Simulation summary

With r2SCAN, we obtain for WC [P-6m2] (WC-type structure, in shear on (10-11) along [-12-10], other stresses relaxed) a Cauchy shear stress at 19.7% shear strain of 37.9 GPa, a Cauchy shear stress at 21% shear strain of 37.7 GPa, a Cauchy shear stress at 22.8% shear strain of 36.3 GPa and a Cauchy shear stress at 24.5% shear strain of 34.2 GPa.